## trigonal K$_3$LiPu$_2$O$_9$ [P-3m1, #164]
r2SCAN results
ab-plane effective electron mass: 2.8 mₑ
electron effective mass along the c axis: 36 mₑ

## Cu2PdCl4 [I4/m]
r2SCAN results
ab-plane effective electron mass: 3.8 mₑ
electron effective mass along the c axis: 5.1 mₑ

## rhombohedral KTmS$_2$ [R-3m, #166]
r2SCAN results
ab-plane effective electron mass: 0.49 mₑ
electron effective mass along the c axis: 0.73 mₑ

## orthorhombic LiBaSmS$_3$ [Pnma, #62]
r2SCAN results
electron mass parallel to the b-axis: 0.32 mₑ
electron effective mass along the c axis: 0.61 mₑ
electron effective mass along a: 0.79 mₑ